At the DFT-HSE06 level, tetragonal Au4Si (I-42m, No. 121) shows a lowest Γ-point phonon frequency excluding acoustic modes (imaginary reported as negative) of 30.10 1/cm.

According to DFT-PBEsol, tetragonal Ge2IrRu (P4/mmm, No. 123) has a lowest Γ-point phonon frequency excluding acoustic modes (imaginary reported as negative) of 93.53 1/cm.

According to r2SCAN+rVV10, trigonal Ga2GeSb2Te7 (P-3m1, No. 164) (with the lattice vectors of Sc2GeSb2Te7) has a lowest Γ-point phonon frequency excluding acoustic modes (imaginary reported as negative) of -75.47 1/cm.

At the MEAM (force field) level, tetragonal Pd2Ti (I4/mmm, No. 139) (uniaxial strain ∥ [001]: -3%) shows a lowest Γ-point phonon frequency excluding acoustic modes (imaginary reported as negative) of 170.0 1/cm.

At the DFT-PBEsol level, hexagonal CaO (P6_3/mmc, No. 194) shows a lowest Γ-point phonon frequency excluding acoustic modes (imaginary reported as negative) of 181.4 1/cm, a direction-averaged optical dielectric constant of 3.933, a n_∞ (orientational average) of 1.983 and a double refraction (n_e − n_o) of 0.048. When CaO (Fm-3m) is measured, the electronic permittivity is 3.27. When CaO (cubic, Fm-3m) is measured, the refractive index is 1.838 (at 589 nm, 298 K).

According to DFT-r2SCAN, rhombohedral Cd4MgTe5 (R3m, No. 160) has a lowest Γ-point phonon frequency excluding acoustic modes (imaginary reported as negative) of 21.30 1/cm, a directionally averaged lattice thermal conductivity κ_L at 300 K of 4.862 W m⁻¹ K⁻¹, a κ_L (⊥ c, 300 K) of 5.319 W m⁻¹ K⁻¹ and an average lattice thermal conductivity of the isotopically pure crystal at 300 K of 4.950 W m⁻¹ K⁻¹.

At the SevenNet-0 (machine-learned potential) level, Ba4Cu (Pm-3m) (on the lattice of Ba4Pt) shows a lowest Γ-point phonon frequency excluding acoustic modes (imaginary reported as negative) of 38.99 1/cm.

At the DFT-PBEsol level, tetragonal Cu6TaVZn4 (I4/mmm, No. 139) shows a lowest Γ-point phonon frequency excluding acoustic modes (imaginary reported as negative) of 86.20 1/cm.

At the rVV10 level, cinnabar-type HgO shows a lowest Γ-point phonon frequency excluding acoustic modes (imaginary reported as negative) of 37.31 1/cm.

At the DFT-PBEsol level, tetragonal Cs2F5Ga (P4/mmm, No. 123) shows a lowest Γ-point phonon frequency excluding acoustic modes (imaginary reported as negative) of 50.56 1/cm, a direction-averaged optical dielectric constant of 2.156, a n_∞ (orientational average) of 1.468 and a double refraction (n_e − n_o) of 0.040.

According to PET-MAD-S 1.6 (machine-learned potential), monoclinic AsGaIn5PSb4 (Cm, No. 8) has a lowest Γ-point phonon frequency excluding acoustic modes (imaginary reported as negative) of 37.04 1/cm.

According to DFT (LDA), rhombohedral PSi (R-3m, No. 166) (under 1.5 GPa) has a lowest Γ-point phonon frequency excluding acoustic modes (imaginary reported as negative) of 101.4 1/cm.